DFT results

Formula & Symmetry & Theory & Remark & Highest Γ-point phonon frequency [cm-1] \\
\hline
Bi$_{2}$BaS$_{6}$ & No. 162 & MACE-MPA-0 (machine-learned potential) & without LO-TO splitting & 259 \\
Fe2Al3Sn & Fd-3m & SevenNet-l3i5 (machine-learned potential) & without LO-TO splitting & 345 \\
Cu$_6$PbWS$_8$ & F$\bar{4}$3m, cubic & PET-OMAD-S (machine-learned potential) & without LO-TO splitting & 432 \\
CdHg2ZnS4 & P3m1 & PBEsol & without LO-TO splitting & 318 \\
SnZnPb$_{2}$S$_{4}$ & No. 166 & PBEsol & without LO-TO splitting & 249 \\
RbCsI$_{2}$O$_{6}$ & No. 6 & MACE-MPA-0+D3(BJ) (machine-learned potential) & without LO-TO splitting & 765 \\
TaNb$_{2}$TiC$_{4}$ & No. 10 & PET-OMat-S (machine-learned potential) & without LO-TO splitting & 690 \\
AgIn5 & Cmmm & PET-OMat-S (machine-learned potential) & doubtful: it relaxed to a cell whose proportions differ from the given one's by over 8%; without LO-TO splitting & 107 \\